Simulation summary

Within ωB97M-V//ωB97X-D3(BJ), loss of Cl⁻ from gaseous YCl3(OH2)⁻ to give YCl2(OH2) (remark: not checked against measurements) is found to have a dissociation energy at 0 K of 2.79 eV.

Within transition-state theory on ωB97M(2)//PBE0-D3(BJ), the gas-phase reaction ZnMe(tBu) → ZnHMe + Me2C=CH2 (remark: not checked against measurements) is found to have a log10 of the high-pressure rate constant in s⁻¹ (200 °C) of -8.4, a log10 of the high-pressure rate constant in s⁻¹ (300 °C) of -4.5 and a log10 of the high-pressure rate constant in s⁻¹ (400 °C) of -1.7.